Crystal	Case	Functional	Remark	Zinc-67 quadrupolar coupling C_Q [MHz]
non-crystalline InGaZnO4 formed by cooling at 3 kelvin per picosecond	Zn atom (bonded to 4 O; 2.75 Å from the defect) at interstitial H (charge +1; as a hydroxyl; nearest metals Ga at 2.5 Å, Zn at 2.7 Å, Zn at 2.7 Å, In at 2.8 Å and Zn at 2.8 Å)	LAK on r2SCAN geometries	such values missed their lab check; a learned potential made the glass	-18.8